Sr7CaAs4 in C2/m; PBEsol; aggregate shear-wave velocity V_S: 2.433 km/s; Debye temperature derived from elastic moduli: 255.0 K
triclinic In2LuAlSe4S2 in P1; MACE-MPA-0+D3(BJ) (machine-learned potential); aggregate shear-wave velocity V_S: 2.027 km/s; Debye temperature derived from elastic moduli: 238.3 K
monoclinic Na2AcYSe4 in P2/m; PBEsol; aggregate shear-wave velocity V_S: 2.077 km/s; Debye temperature derived from elastic moduli: 227.8 K
Ga7P6As in R3m; PBEsol; aggregate shear-wave velocity V_S: 3.446 km/s; Debye temperature derived from elastic moduli: 416.0 K
orthorhombic Ba2HfO4 in Pbam; PBEsol; aggregate shear-wave velocity V_S: 2.436 km/s; Debye temperature derived from elastic moduli: 319.5 K
trigonal Al3As2Sb in P3m1; PBEsol; aggregate shear-wave velocity V_S: 2.931 km/s; Debye temperature derived from elastic moduli: 332.6 K
monoclinic CsKCd2AsP in C2/m; PET-MAD-S 1.6 (machine-learned potential); aggregate shear-wave velocity V_S: 2.142 km/s; Debye temperature derived from elastic moduli: 224.1 K
rhombohedral ZrCuNi3Ga in R3m; PBEsol; aggregate shear-wave velocity V_S: 2.630 km/s; Debye temperature derived from elastic moduli: 376.4 K
Hg4TeSe3 in P-43m; Stillinger-Weber (force field); aggregate shear-wave velocity V_S: 1.455 km/s; Debye temperature derived from elastic moduli: 157.5 K
monoclinic Ba3CaP4As4 in Cm; MACE-MPA-0 (machine-learned potential) (remark: doubtful: it relaxed to a cell whose proportions differ from the given one's by over 8%); aggregate shear-wave velocity V_S: 1.961 km/s; Debye temperature derived from elastic moduli: 217.9 K
monoclinic InGa3NAs3 in Pm; PBEsol; aggregate shear-wave velocity V_S: 2.678 km/s; Debye temperature derived from elastic moduli: 324.4 K
monoclinic Be2Zn2STe3 in Pm; PBEsol; aggregate shear-wave velocity V_S: 2.545 km/s; Debye temperature derived from elastic moduli: 297.7 K